Calculated properties

Within DFT-HSE06, SnGe5N8 [F-43m] (on the lattice of SnSi5N8) is found to have a computed band gap of 4.11 eV.